Simulation summary

compound, space group, case, functional, remark, result
ordered Nb0.5Ta0.5Mo, Cmmm, -, AM05, -, electronic DOS in a window of about ±0.2 eV centered on the Fermi energy 0.661 states/eV per atom; mean carrier speed at the Fermi energy 6.326 10⁵ m/s
α-Zr, P63/mmc, -, r²SCAN, -, electronic DOS in a window of about ±0.2 eV centered on the Fermi energy 0.839 states/eV per atom; mean carrier speed at the Fermi energy 3.437 10⁵ m/s
NbZr3N4, P-6m2, -, LDA, -, electronic DOS in a window of about ±0.2 eV centered on the Fermi energy 0.378 states/eV per atom
hcp Re, P63/mmc, -, PBEsol, -, "electronic DOS in a window of about ±0.2 eV centered on the Fermi energy 0.783 states/eV per atom; directionally averaged bare plasma frequency 7.736 eV; ab-plane unscreened plasma frequency 7.115 eV; ħω_p,c 8.849 eV; orientation-averaged ρλ product 5.835 10⁻¹⁶ Ω m²; ρλ perpendicular to the c-axis 6.864 10⁻¹⁶ Ω m²"
Heusler LiPd2Ge, Fm-3m, -1% uniaxial strain along [001], r²SCAN, -, "electronic DOS in a window of about ±0.2 eV centered on the Fermi energy 0.412 states/eV per atom; mean carrier speed at the Fermi energy 7.728 10⁵ m/s; directionally averaged bare plasma frequency 7.301 eV; ab-plane unscreened plasma frequency 7.405 eV; ħω_p,c 7.088 eV; orientation-averaged ρλ product 7.768 10⁻¹⁶ Ω m²"
PbSr2O3, Immm, -, r²SCAN, -, electronic DOS in a window of about ±0.2 eV centered on the Fermi energy 0.133 states/eV per atom
VTaC, P3m1, -, LDA, -, electronic DOS in a window of about ±0.2 eV centered on the Fermi energy 0.435 states/eV per atom; mean carrier speed at the Fermi energy 2.526 10⁵ m/s
gamma-CuTi, -, biaxially strained by +2% in the (001) plane, PBE, -, electronic DOS in a window of about ±0.2 eV centered on the Fermi energy 0.622 states/eV per atom; mean carrier speed at the Fermi energy 3.637 10⁵ m/s; E(ε) − E(0) 4.607 meV atom⁻¹; mean biaxial stress (tension positive) 3.283 GPa
TiNbHfN3, I4mm, in the HfZrTiN3 lattice, vdW-DF-cx, -, electronic DOS in a window of about ±0.2 eV centered on the Fermi energy 0.355 states/eV per atom
B2 RuZr, -, under an applied pressure of 6 GPa, PBEsol, -, electronic DOS in a window of about ±0.2 eV centered on the Fermi energy 0.302 states/eV per atom; mean carrier speed at the Fermi energy 7.259 10⁵ m/s; directionally averaged bare plasma frequency 5.198 eV; orientation-averaged ρλ product 14.65 10⁻¹⁶ Ω m²
rock-salt scandium monoselenide, -, -, PBEsol, -, electronic DOS in a window of about ±0.2 eV centered on the Fermi energy 0.592 states/eV per atom; mean carrier speed at the Fermi energy 6.675 10⁵ m/s; shear modulus (VRH average) 43.98 GPa; polycrystalline Young's modulus (Hill) 113.7 GPa; elastic modulus C11 224.1 GPa; elastic modulus C12 25.25 GPa
AlB2-type niobium diboride, P6/mmm, biaxially strained by +2% in the (11-20) plane, PBE, -, electronic DOS in a window of about ±0.2 eV centered on the Fermi energy 0.377 states/eV per atom; mean carrier speed at the Fermi energy 7.581 10⁵ m/s; directionally averaged bare plasma frequency 8.114 eV; orientation-averaged ρλ product 6.201 10⁻¹⁶ Ω m²; E(ε) − E(0) 13.57 meV atom⁻¹; mean biaxial stress (tension positive) 11.31 GPa
hexagonal molybdenum phosphide, -, +0.75% uniaxial deformation along [1-100], PBEsol, -, electronic DOS in a window of about ±0.2 eV centered on the Fermi energy 0.391 states/eV per atom; mean carrier speed at the Fermi energy 6.207 10⁵ m/s; directionally averaged bare plasma frequency 5.540 eV; orientation-averaged ρλ product 10.93 10⁻¹⁶ Ω m²; E(ε) − E(0) 0.734 meV atom⁻¹; tension-positive uniaxial stress 2.173 GPa
Ir2LaSi2, I4/mmm, -, r²SCAN, -, electronic DOS in a window of about ±0.2 eV centered on the Fermi energy 0.342 states/eV per atom
half-Heusler PtMgSb, -, -, PBEsol, -, electronic DOS in a window of about ±0.2 eV centered on the Fermi energy 0.409 states/eV per atom; mean carrier speed at the Fermi energy 8.064 10⁵ m/s; shear modulus (VRH average) 37.98 GPa; polycrystalline Young's modulus (Hill) 101.5 GPa; elastic modulus C11 148.2 GPa; elastic modulus C12 80.16 GPa
Pb3La, Pm-3m, under an applied pressure of 8 GPa, PBE, -, electronic DOS in a window of about ±0.2 eV centered on the Fermi energy 0.639 states/eV per atom
Ti2TaC2N, P-3m1, -, PBE, -, electronic DOS in a window of about ±0.2 eV centered on the Fermi energy 0.344 states/eV per atom
A15 OsNb3, Pm-3n, -, r²SCAN, -, electronic DOS in a window of about ±0.2 eV centered on the Fermi energy 0.610 states/eV per atom
Mo3Ta, P4/mmm, in the WMo3 lattice, PBE, doubtful, electronic DOS in a window of about ±0.2 eV centered on the Fermi energy 0.518 states/eV per atom
Al2W3Ta3, R32, -, PBE, -, electronic DOS in a window of about ±0.2 eV centered on the Fermi energy 0.857 states/eV per atom
NbIr, P4/mmm, -, PBE, -, electronic DOS in a window of about ±0.2 eV centered on the Fermi energy 0.827 states/eV per atom; mean carrier speed at the Fermi energy 6.149 10⁵ m/s
AuIn2, Fm-3m, -, optB88-vdW, -, electronic DOS in a window of about ±0.2 eV centered on the Fermi energy 0.348 states/eV per atom; mean carrier speed at the Fermi energy 11.73 10⁵ m/s
Ni2HfSi2, I4/mmm, -, LDA, -, electronic DOS in a window of about ±0.2 eV centered on the Fermi energy 0.506 states/eV per atom
Ni2CaSi2, I4/mmm, -, PBE, -, electronic DOS in a window of about ±0.2 eV centered on the Fermi energy 0.600 states/eV per atom